First-principles data

N5VW4 (I4/m) by SevenNet-l3i5 (machine-learned potential) -> bulk modulus 291 GPa
MgCdAlGa3Se8 (R3m) by MACE-MPA-0 (machine-learned potential) -> bulk modulus 60 GPa
AlN3ScY (P3m1) by DFT-PBEsol -> bulk modulus 203 GPa
Co3Cu3Fe2 (P4mm) by SevenNet-0 (machine-learned potential) -> bulk modulus 162 GPa
ordered CdSnAs0.5P1.5 (Pc) by PET-OMAD-S (machine-learned potential) -> bulk modulus 59 GPa
ordered BiTe0.5Se0.5 (P3m1) by GFN1-xTB (tight binding) -> bulk modulus 73 GPa
Al2AsGaSb2 (P3m1) by DFT-PBE -> bulk modulus 52 GPa
AlB2N2P (P3m1) by PET-OMAD-S (machine-learned potential) -> bulk modulus 208 GPa
AlGa5N6 (P3m1) by DFT-PBEsol -> bulk modulus 191 GPa
RuPdAl2 (P4/mmm) by SevenNet-0 (machine-learned potential) -> bulk modulus 174 GPa
TaNbC2 (P3m1) by PET-OMAD-S (machine-learned potential) -> bulk modulus 288 GPa
Ga4P2AsSb (Pmm2) by GFN1-xTB (tight binding) -> bulk modulus 63 GPa